Calculated properties

ordered IrSb₂.₂₅As₀.₇₅ [R3, no. 146] was studied in r²SCAN with spin-orbit coupling, where its valence-band-edge spin splitting calculated with r²SCAN equals 0.000 meV, its VBM k-linear spin-splitting strength (r2SCAN+SOC) equals 0.40 eV Å, its Rashba contribution to the spin texture at the valence band edge (r2SCAN) equals 71 %, its proportion of spin along one axis at the top of the valence band (r2SCAN meta-GGA) equals 38 % and its overall proportion of VBM spin polarization along one axis from r2SCAN equals 37 %.
Within r²SCAN with spin-orbit coupling, LuCuZn₂Te₄ [R3m, no. 160] is found to have a valence-band-edge spin splitting calculated with r²SCAN of 19 meV, a VBM k-linear spin-splitting strength (r2SCAN+SOC) of 0.43 eV Å, a Rashba contribution to the spin texture at the valence band edge (r2SCAN) of 100 %, a proportion of spin along one axis at the top of the valence band (r2SCAN meta-GGA) of 50 % and an overall proportion of VBM spin polarization along one axis from r2SCAN of 50 %.
ordered In₀.₂₅Al₀.₇₅Sb [P3m1, no. 156] was studied in r²SCAN with spin-orbit coupling, where its valence-band-edge spin splitting calculated with r²SCAN equals 0.000 meV, its VBM k-linear spin-splitting strength (r2SCAN+SOC) equals 0.00 eV Å, its Rashba contribution to the spin texture at the valence band edge (r2SCAN) equals 0.00 %, its CBM spin splitting (r2SCAN) equals 7 meV and its r2SCAN k-linear spin-splitting coefficient at the CBM equals 0.41 eV Å.
Within r²SCAN with spin-orbit coupling, Ga₄WO₆Se₂ [Pm, no. 6] is found to have a valence-band-edge spin splitting calculated with r²SCAN of 444 meV, a CBM spin splitting (r2SCAN) of 197 meV and a r2SCAN VBM valley splitting of 444 meV.
Y₄CoSc₃W₄O₂₄ [P1, no. 1] was studied in r²SCAN with spin-orbit coupling, where its valence-band-edge spin splitting calculated with r²SCAN equals 18 meV, its VBM k-linear spin-splitting strength (r2SCAN+SOC) equals 0.08 eV Å, its Rashba contribution to the spin texture at the valence band edge (r2SCAN) equals 12 %, its proportion of spin along one axis at the top of the valence band (r2SCAN meta-GGA) equals 90 % and its overall proportion of VBM spin polarization along one axis from r2SCAN equals 90 %.
Sn₉W₄Se₄S₁₉ [P3, no. 143] was studied in r²SCAN with spin-orbit coupling, where its valence-band-edge spin splitting calculated with r²SCAN equals 421 meV, its CBM spin splitting (r2SCAN) equals 0.000 meV, its r2SCAN k-linear spin-splitting coefficient at the CBM equals 0.04 eV Å, its relative weight of the Rashba component in the r2SCAN conduction-band-edge spin texture equals 0.00 % and its r2SCAN VBM valley splitting equals 421 meV.
Within r²SCAN with spin-orbit coupling, ordered Na₂PdTe₀.₂₅S₁.₇₅ [Cm, no. 8] is found to have a valence-band-edge spin splitting calculated with r²SCAN of 230 meV, a VBM k-linear spin-splitting strength (r2SCAN+SOC) of 1.56 eV Å, a Rashba contribution to the spin texture at the valence band edge (r2SCAN) of 50 %, a proportion of spin along one axis at the top of the valence band (r2SCAN meta-GGA) of 100 % and an overall proportion of VBM spin polarization along one axis from r2SCAN of 100 %.
Within r²SCAN with spin-orbit coupling, Li₂CaSnGeTe₄ [Cm, no. 8] is found to have a valence-band-edge spin splitting calculated with r²SCAN of 14 meV, a CBM spin splitting (r2SCAN) of 26 meV, a r2SCAN k-linear spin-splitting coefficient at the CBM of 0.55 eV Å, a relative weight of the Rashba component in the r2SCAN conduction-band-edge spin texture of 16 % and a uniaxial spin fraction at the CB edge (r2SCAN) of 82 %.
Within r²SCAN with spin-orbit coupling, Na3Cu3SeS2 [Cmcm] is found to have a valence-band-edge spin splitting calculated with r²SCAN of 0.000 meV, a VBM k-linear spin-splitting strength (r2SCAN+SOC) of 0.00 eV Å, a Rashba contribution to the spin texture at the valence band edge (r2SCAN) of 0.00 %, a CBM spin splitting (r2SCAN) of 0.000 meV and a r2SCAN k-linear spin-splitting coefficient at the CBM of 0.00 eV Å.
Sr₃W₂O₃N₄ [Fmm2, no. 42] was studied in r²SCAN with spin-orbit coupling, where its valence-band-edge spin splitting calculated with r²SCAN equals 0.000 meV, its VBM k-linear spin-splitting strength (r2SCAN+SOC) equals 0.00 eV Å, its Rashba contribution to the spin texture at the valence band edge (r2SCAN) equals 0.00 %, its CBM spin splitting (r2SCAN) equals 313 meV and its r2SCAN VBM valley splitting equals 0.000 meV.
KCdWTe₂Cl₃ [P3, no. 143] was studied in r²SCAN with spin-orbit coupling, where its valence-band-edge spin splitting calculated with r²SCAN equals 491 meV, its CBM spin splitting (r2SCAN) equals 59 meV and its r2SCAN VBM valley splitting equals 491 meV.